Calculated properties

crystal & symmetry & theory & calculated band gap [eV] \\
\hline
NbNi4Ga3 & Im-3m & PBE & 0.0 \\